Simulation summary

* Al(N(CH3)2)Br2 adsorbed on Al/Sc-terminated Al3Sc(111): rev-vdW-DF2 shortest Al_ads–Al_surf distance 2.65 Å, shortest Al-Sc distance (adsorbate Al, surface Sc) 3.08 Å, shortest Br-Sc distance (adsorbate Br, surface Sc) 2.82 Å, shortest N-Al distance (adsorbate N, surface Al) 2.09 Å, r_max(Al–Br), adsorbate-internal bonds 2.40 Å, internal Al-N bond length of the adsorbate 1.94 Å